RuCo4Si5 (P4/mmm, no. 123), nickel incorporated on the cobalt sublattice (NiCo) (next to 5 Co, 1 Ru and 8 Si), 1 out of 16
functional: PBEsol
lattice parameter a: 2.845 Å
c lattice constant: 13.38 Å
average distance from the impurity site to the 14 nearest atoms: 2.574 Å
ΔV/V (per-atom volumes): 0.254 %

YCuBC (P4/nmm, no. 129), nickel incorporated on the copper sublattice (NiCu), 1 out of 8
functional: PBEsol
electronic DOS in a window of about ±0.4 eV centered on the Fermi energy: 0.305 states/eV per atom

AuBiO2, (001) film, ~12 Å thick, indexed on the ordered crystal's axes
functional: HSE06
ionization potential: 5.26 eV

BaSnO3 (R-3c, no. 167)
functional: MS-B86bl
formation energy per atom: -2.12 eV/atom

Ti5NbAl2C4 (P-3m1, no. 164)
functional: LDA
remark: doubtful: it includes the strain energy of another functional's geometry
formation energy per atom: -0.81 eV/atom

MgSc2SnO6 (P-3m1, no. 164)
functional: rigid-ion Morse (force field)
C44: 15.76 GPa
Poisson's ratio from the Hill-averaged bulk and shear moduli: 0.420
longitudinal acoustic velocity (polycrystalline average): 6.573 km/s
transverse wave speed c_T in a polycrystalline solid: 2.437 km/s
elastic Debye temperature θ_D: 353.7 K

CaHe2ZrF6 (Fm-3m, no. 225)
functional: PET-MAD-S 1.6+D3(BJ) (machine-learned potential)
lowest zone-center optical phonon frequency (negative if imaginary): 14.80 cm⁻¹

Y2CuGa (110) (P4/mmm, no. 123), thickness t = 9.7 Å
functional: MACE-MPA-0 (machine-learned potential)
E_surf: 1.01 J m-2